DFT results

[r2SCAN with independent particles and HSE06's gap] monoclinic FK2O3RbTe [Cm, #8], gap: HSE06, wavelength: 532, thickness: 500: electronic contribution to the relative permittivity at the independent-particle level = 2.74